Computed values

Task: estimate the GGA-PBEsol result for the Bi2Se3 (001) surface (space group Pnma) (film 11.4 angstroms in thickness).
Answer: surface energy γ 0.3 J m⁻²

Task: estimate the MACE-MPA-0 (machine-learned potential) result for the Ta2VCN2 (010) surface (space group Amm2) (film 17.8 angstroms in thickness).
Answer: surface energy γ 2.7 J m⁻²

Task: estimate the PET-OMat-S (machine-learned potential) result for the PtNiGeSi (100) surface (space group Pmn2_1) (film 7.1 angstroms in thickness).
Answer: surface energy γ 1.3 J m⁻²

Q: What does PBE+D3(BJ) give for the (110) surface of orthorhombic tridymite (SiO2) (space group C2221) (13.2 Å film) (remark: doubtful: it includes the strain energy of another functional's geometry)?
A: The surface energy γ is 1.8 J m⁻².
Experiment gives SiO2 (amorphous) a mean surface energy of 0.259 J/m² (296 K, heat of solution).

Task: estimate the PET-OMat-S (machine-learned potential) result for the In5P4As (11-20) surface (space group R3m) (film 4.2 angstroms in thickness).
Answer: surface energy γ 0.4 J m⁻²

Q: What does GGA-PBE give for the (11-20) surface of GaAlN2 (space group R3m) (4.7 Å film) (remark: doubtful: it includes the strain energy of another functional's geometry)?
A: The surface energy γ is 2.1 J m⁻².

Task: estimate the MACE-MPA-0 (machine-learned potential) result for the CuPt-ordered InGaP2 (11-20) surface (film 7.9 angstroms in thickness).
Answer: surface energy γ 0.5 J m⁻²

Task: estimate the GGA-PBE result for the InGaAs2 (11-20) surface (space group P3m1) (film 10.3 angstroms in thickness) (remark: doubtful: it includes the strain energy of another functional's geometry).
Answer: surface energy γ 0.4 J m⁻²

Task: estimate the r²SCAN result for the Hg3SeTe2 (100) surface (space group I-4m2) (film 6.8 angstroms in thickness).
Answer: surface energy γ 0.2 J m⁻²

Q: What does vdW-DF-cx give for the Li4SrN2 (110) surface (space group I4_1/amd) (film 4.0 angstroms in thickness) (remark: doubtful: it includes the strain energy of another functional's geometry)?
A: The surface energy γ is 1.5 J m⁻².

Q: What does r²SCAN give for the TiSi2-type TiGe2 (100) surface (film 6.2 angstroms in thickness)?
A: The surface energy γ is 1.6 J m⁻².

Q: What does MACE-MPA-0 (machine-learned potential) give for the wurtzite GaAs (11-20) surface (space group P6_3mc) (film 12.0 angstroms in thickness)?
A: The surface energy γ is 0.5 J m⁻².
As measured, GaAs (zinc-blende, F-43m) has a surface energy of 0.86 J/m² ((110) face).

Task: estimate the SevenNet-0 (machine-learned potential) result for the Co (110) surface (space group Fm-3m) (film 8.6 angstroms in thickness).
Answer: surface energy γ 2.2 J m⁻²
Experiment gives Co (Fm-3m) a mean surface energy of 1.95 J/m² (solid-vapour, near melting point).

Task: estimate the PET-MAD-S 1.6 (machine-learned potential) result for the InAlSbAs (11-20) surface (space group P3m1) (film 15.3 angstroms in thickness).
Answer: surface energy γ 0.5 J m⁻²

Q: What does MACE-MPA-0 (machine-learned potential) give for the Ti2N2O (110) surface (space group Cmc2_1) (film 20.8 angstroms in thickness) (remark: doubtful: the cells may differ in a second way, such as a distortion that only some of them made, so their differences needn't come from the stated change)?
A: The surface energy γ is -0.1 J m⁻².

Q: What does GGA-PBE give for the CrTiZrN3 (010) surface (space group Imm2) (film 8.8 angstroms in thickness)?
A: The surface energy γ is 1.0 J m⁻².

Q: What does AM05 give for the (110) surface of SrAg2 (space group Imma) (10.3 Å film) (remark: doubtful: it includes the strain energy of another functional's geometry)?
A: The surface energy γ is 0.9 J m⁻².

Q: What does GGA-PBE give for the Si2CGe (11-20) surface (space group P3m1) (film 3.4 angstroms in thickness) (remark: doubtful: it includes the strain energy of another functional's geometry)?
A: The surface energy γ is 0.4 J m⁻².

Q: What does LDA give for the ZrTiSi4 (010) surface (space group Amm2) (film 7.2 angstroms in thickness) (remark: doubtful: it includes the strain energy of another functional's geometry)?
A: The surface energy γ is 2.3 J m⁻².

Q: What does PET-OMat-S (machine-learned potential) give for the In3Al2As4Sb (010) surface (space group Cm) (film 6.4 angstroms in thickness)?
A: The surface energy γ is 0.5 J m⁻².

Q: What does r²SCAN give for the TiSe (001) surface (space group Pnma) (film 9.4 angstroms in thickness)?
A: The surface energy γ is 1.1 J m⁻².

Task: estimate the r²SCAN result for the D023 TiAl3 (100) surface (space group I4/mmm) (film 5.8 angstroms in thickness).
Answer: surface energy γ 1.9 J m⁻²

Task: estimate the GGA-PBEsol result for the TaWGe2Si2 (100) surface (space group C2/m) (film 8.2 angstroms in thickness) (remark: doubtful: it includes the strain energy of another functional's geometry).
Answer: surface energy γ 1.9 J m⁻²

Q: What does GGA-PBEsol give for the InGaZnO4 (11-20) surface (space group R3m) (film 4.9 angstroms in thickness) (remark: doubtful: it includes the strain energy of another functional's geometry)?
A: The surface energy γ is 1.2 J m⁻².

Q: What does r²SCAN give for the InBP2 (11-20) surface (space group P3m1) (film 7.2 angstroms in thickness)?
A: The surface energy γ is 0.1 J m⁻².

Task: estimate the r2SCAN+SOC result for the (110) surface of RbKCl2 (space group P4/mmm) (13.1 Å film) (remark: doubtful: it includes the strain energy of another functional's geometry).
Answer: surface energy γ 0.1 J m⁻²

Q: What does GGA-PBE give for the (11-20) surface of CdSiCTe (space group P3m1) (5.8 Å film) (remark: doubtful: it includes the strain energy of another functional's geometry)?
A: The surface energy γ is 0.4 J m⁻².

Q: What does MACE-MPA-0 (machine-learned potential) give for the monoclinic Li2ZrO3 (010) surface (film 13.6 angstroms in thickness)?
A: The surface energy γ is 2.1 J m⁻².

Q: What does r²SCAN give for the beta-MnB (001) surface (film 6.2 angstroms in thickness) (remark: doubtful: it includes the strain energy of another functional's geometry)?
A: The surface energy γ is 3.3 J m⁻².

Q: What does LDA give for the Pt2Bi3Sb (0001) surface (space group R-3) (film 7.9 angstroms in thickness) (remark: doubtful: it includes the strain energy of another functional's geometry)?
A: The surface energy γ is 0.8 J m⁻².

Q: What does GGA-PBEsol give for the NbP (11-20) surface (space group P-6m2) (film 11.5 angstroms in thickness)?
A: The surface energy γ is 2.6 J m⁻².

Task: estimate the GGA-PBEsol result for the CaMg2Bi2 (0001) surface (space group P-3m1) (film 15.2 angstroms in thickness).
Answer: surface energy γ 0.6 J m⁻²